Computed values

Within r2SCAN meta-GGA, an extra Sn atom in amorphous Ru72B28 (relaxed from the largest voids, mean over sites) (remark: this method missed its lab check; a learned potential made the glass; other atoms move most in some hops; single hops understate the barrier to diffusion) is found to have a migration barrier of the lowest-energy single hop, relative to its starting site of 2.23 eV. phosphorus interstitial in amorphous Ru50Ti50 (starting positions at the largest voids, after relaxation, mean over sites) was studied in RPBE on r²SCAN geometries (remark: the same calculation in r2SCAN missed its lab check; a learned potential made the glass; the glass settled further at some sites; single hops understate the barrier to diffusion), where its migration barrier of the lowest-energy single hop, relative to its starting site equals 0.89 eV.